First-principles data

compound  space group  case  method  Bader charge of the Ar atom in charge state 0 [e]
ceria (CeO2)  Fm-3m  interstitial Ar  r²SCAN  0.00